compound	symmetry	theory	relative total energy (R-3m phase taken as zero) [meV per atom]
tetragonal ordered Mg0.75Zn0.25O	No. 123	PBE+D4	-0.42